We ran MACE-MPA-0 (machine-learned potential) on V7Sn (space group I4/mmm, no. 139) and found that its lowest optical phonon at the zone centre (negative if imaginary) is 134.5 cm⁻¹.
When LaIr2Sn2 (space group I4/mmm, no. 139) (on the lattice of LaIr2Ga2) is calculated with rev-vdW-DF2, the density of states within about 0.2 eV of the Fermi level is 0.494 states/eV per atom.
We ran PBEsol on FeCo2PtN (space group P4/mmm, no. 123) (+1% biaxial strain in the (001) plane) and found that its strain normal to the (001) plane is -0.707 %.
We ran BEEF-vdW on Re3Ir (space group Pm-3m) and found that its volume is 15 Å³ per atom.
When XeC2O4F2 (space group C2/m, no. 12) (at 1 GPa) is calculated with rVV10, the lattice constant a is 6.159 Å, the lattice constant b is 9.782 Å, the lattice constant c is 4.688 Å, the density is 3.030 g/cm³, the mean distance to the nearest neighbour is 1.467 Å and the shortest distance from F to its first shell of neighbours is 2.056 Å.
We ran r²SCAN on Cs2TeBr6 (space group Fm-3m, no. 225) (on the lattice of Cs2TeI6) and found that its bulk modulus is 1 GPa.
We ran HSE06+D3 on C4H12CuN2O4 (space group P2_1/c, no. 14) (remark: doubtful: two programs disagree under rVV10) and found that its electron effective mass is 5.15 electron masses.
When CaZnSb2 (space group I4/mmm, no. 139) is calculated with SG4, the formation energy is -0.5 eV per atom.
We ran SevenNet-l3i5 (machine-learned potential) on Cd3Mg3TeS3Se2 (space group Cm, no. 8) and found that its lowest optical phonon at the zone centre (negative if imaginary) is 39.55 cm⁻¹.
We ran HISS+SOC on WCo2Zn (space group P4/mmm, no. 123) and found that its density of states within about 0.2 eV of the Fermi level is 0.447 states/eV per atom and its mean Fermi velocity is 6.271 10⁵ m/s.
When ZrPd2In (space group P4/mmm, no. 123) is calculated with r²SCAN, the bulk modulus is 120 GPa.
When Ir5Pd (space group P4/mmm, no. 123) is calculated with HSE06, the volume is 14 Å³ per atom.
When LaScAl2O6 (space group P4/mmm, no. 123) (+0.75% shear strain between [100] and [001]) is calculated with r²SCAN, the mean distance to the nearest neighbour is 1.997 Å, the shortest distance from Sc to its first shell of neighbours is 2.565 Å and the longest distance from Sc to its first shell of neighbours is 2.621 Å.
We ran MACE-MPA-0 (machine-learned potential) on ordered Zn0.5Cd0.5GeP1.5As0.5 (space group P1, no. 1) and found that its formation energy is -0.1 eV per atom.
When In2Al4P3Sb3 (space group P3m1) is calculated with r²SCAN (remark: doubtful: the gap is so narrow that the bands may be crossed or inverted), the calculated band gap is 0.0 eV.
When Cd3Be5S4Se4 (space group P3m1, no. 156) (at 16 GPa) is calculated with HSE06, the lattice constant a is 3.510 Å, the lattice constant c is 24.75 Å, the density is 5.196 g/cm³, the mean distance to the nearest neighbour is 2.150 Å, the shortest distance from Be to its first shell of neighbours is 1.974 Å and the longest distance from Be to its first shell of neighbours is 2.143 Å.
When ordered HfSi0.5Ge0.5O4 (space group Cmmm, no. 65) is calculated with PBEsol, the formation energy is -2.9 eV per atom.
When Hf4WS4Se6 (space group P3m1, no. 156) is calculated with rev-vdW-DF2, the formation energy is -1.3 eV per atom.
When C2H4N2Se2 (space group P2_1/c, no. 14) (on the lattice of C2H4N2S2) is calculated with r²SCAN, the electron effective mass is 1.09 electron masses.
When MnZrO3 (space group R3c) (+1.5% biaxial strain in the (0001) plane) is calculated with PBEsol, the calculated smallest direct gap is 1.831 eV.
We ran TASK on Np2Rh2Sn (space group P4/mbm, no. 127) (+3% uniaxial strain along [001], other dimensions held) and found that its density of states within about 0.2 eV of the Fermi level is 1.078 states/eV per atom, its spin polarisation near the Fermi level is 66.82 % and its largest spin moment on one atom is 3.887 μB.
When Mg3Cd2HgTe6 (space group Cm, no. 8) (-1.5% uniaxial strain along [100]) is calculated with r²SCAN, the electron effective mass is 0.14 electron masses.
We ran mBEEF on PuTe (space group Pm-3m, no. 221) and found that its density of states within about 0.2 eV of the Fermi level is 1.238 states/eV per atom, its mean Fermi velocity is 1.152 10⁵ m/s, its spin polarisation near the Fermi level is 100 % and its largest spin moment on one atom is 5.733 μB.
When Mn3Ir4Ga (space group Pmmm, no. 47) (-2.4% biaxial strain in the (001) plane) is calculated with LDA (remark: doubtful), the magnetic moment is 0.4 μB per atom.
We ran HSE06 on Hf3Zr3GeSi2 (space group P-62m, no. 189) (+1.5% biaxial strain in the (11-20) plane, other dimensions held) and found that its density of states within about 0.2 eV of the Fermi level is 0.365 states/eV per atom, its energy relative to the unstrained cell is 8.599 meV/atom and its mean in-plane stress, positive in tension is 4.478 GPa.
We ran TASK on Sc3BiSe2 (space group Immm) and found that its density of states within about 0.2 eV of the Fermi level is 0.532 states/eV per atom.
We ran r²SCAN on Cs2KVI6 (space group Fm-3m) (remark: doubtful: the average over energy may be far from the value at the Fermi level itself, and can even change the other way) and found that its density of states within about 0.2 eV of the Fermi level is 0.779 states/eV per atom.
We ran r²SCAN on Fe3Co6Ni2Pd4 (space group Cm, no. 8) (Cm order with 67% unlike pairs) and found that its magnetic moment is 1.5 μB per atom.
When Mn7Co (space group R-3m, no. 166) is calculated with PBEsol, the formation energy is 0.1 eV per atom.
When ZnGd3O (space group R-3m, no. 166) (on the lattice of MgGd3O) is calculated with r²SCAN, the elastic constant C33 is 104.6 GPa, the elastic constant C44 is 42.29 GPa, the largest spin moment on one atom is 7.121 μB, the Poisson's ratio (Hill average) is 0.231, the longitudinal speed of sound in a polycrystal is 3.732 km/s and the transverse speed of sound in a polycrystal is 2.208 km/s.
When Fe5Ni6Al (space group Immm, no. 71) is calculated with r²SCAN, the magnetic moment is 1.5 μB per atom.
When Cu5AgNi2 (space group I4/mmm) is calculated with SevenNet-l3i5 (machine-learned potential) (remark: without LO-TO splitting), the highest zone-center phonon is 268 cm⁻¹.